Computed values

V$_{17}$Si$_{40}$ (#21) by r2SCAN meta-GGA => mass density 4.54 g/cc, energy relative to competing phases 86 meV per atom, E$_{coh}$ 5.00 eV per atom, DOS at the Fermi level 0.52 per eV per atom